Task: estimate the PBE+D3(BJ) result for a neutral tellurium vacancy defect (Vac_Te) (site 2 of 4) in monoclinic WMoTe4 (tungsten molybdenum telluride) (P2_1/m) (supercell of 24 atoms).
Answer: density of states within about 0.4 eV of the Fermi level 0.390 states/eV per atom